wurtzite gallium nitride, Co_Ga, charge 0, spin 2, about Cs symmetry, nucleus: Ga with 4 N at 1.94 to 1.96 Å, 3.18 Å from the atom with the most spin by PBEsol on HSE06 geometries (remark: not a gapped ground state in this method) → ⁶⁹Ga quadrupole coupling constant 2.51 MHz, net spin within the atom's Voronoi cell 0.011 electrons
beta-gallium(III) oxide (C2/m), N_O, charge +2, spin 1/2, on the O site with 3 Ga at a mean 1.91 Å, about C1 symmetry, nucleus: Ga with 3 O at 1.81 to 1.84 Å and 1 N at 1.95 Å, 1.95 Å from the atom with the most spin by DD-PBE0 on HSE06 geometries → ⁶⁹Ga quadrupole coupling constant 20.0 MHz, net spin within the atom's Voronoi cell 0.000 electrons